Compound  Space group  Method  Remark  Energy of mixing from SiO2 and GeO2 in the P63/mmc structure [meV/atom]
ordered Si0.75Ge0.25O2  P3m1, no. 156  DFT-LDA  doubtful: it includes the strain energy of another functional's geometry  10.21
ordered Si0.5Ge0.5O2  P63mc, no. 186  r²SCAN+D3(BJ)  doubtful: the cell and its end members may not have kept one structure  5.174
ordered Si0.25Ge0.75O2  P3m1, no. 156  DFT-LDA  doubtful: the cell and its end members may not have kept one structure  8.981